Calculated properties

alpha-tin monosulfide [Pnma, orthorhombic], Sb_Sn, in the growth that favours it most by r2SCAN+rVV10 with HSE06 band edges (remark: further charges may be stable) => formation energy (EF = Eg/2) 0.36 eV
Sn0.125V0.875O2 [Pmma, orthorhombic], random alloy by r2SCAN+U (remark: The cell didn't keep the structure that is given, since the atoms of one kind of site moved 0.20 Å together, so its values are those of a distorted form) => average V–O bond length 1.94 angstrom, average Sn–O bond length 2.03 angstrom
ZnO (zinc oxide), Na_Zn–V_Zn center by r²SCAN (remark: a level of Na_Zn may be missing) => binding energy of the complex (positive if bound) for (Na_Zn–V_Zn)^2- formed from Na_Zn^1- + V_Zn^1- -0.40 eV, binding energy of the complex (positive if bound) for (Na_Zn–V_Zn)^3- formed from Na_Zn^1- + V_Zn^2- -0.77 eV
CuTiPSe5 [P-1], Ti on Cu's site, site 2i at 0.04 0.35 0.37, in the growth that favours it most by r2SCAN+rVV10 with HSE06 band edges (remark: further charges may be stable) => energy of formation for net charge +3 with the electron chemical potential at the VBM 1.88 eV, energy of formation for net charge +2 with the electron chemical potential at the VBM 1.59 eV, energy of formation for net charge +1 with the electron chemical potential at the VBM 1.60 eV
cubic Sc3In, dilute Cu solute by r²SCAN (remark: it replaces In; with a chemical potential of -1.46 eV for the replaced atom) => ΔH_sol (elemental solute reference) 0.38 eV
BiCuO2 [C2/m, monoclinic], (010) surface plane, terminated by BiCuO2 over BiCuO2, from the bulk band edges by r²SCAN => ionization energy 4.7 eV
ordered Hf0.5Zr0.5O2 [Pc, monoclinic], La_Hf–La_Hf center, an ordered alloy by r²SCAN (remark: the host may rearrange around La_Hf–La_Hf(+2); the host may rearrange around La_Hf–La_Hf(0); La_Hf–La_Hf can rearrange into a lower defect) => (2+/0) defect level above the top of the valence band -0.04 eV
Y2CoC [Immm], (105) surface, ending in half a plane of Y over half a plane of CoC, half a plane of Y and Y by r2SCAN+rVV10 => scalar surface stress ½ Tr f (positive if tensile) 0.9 N/m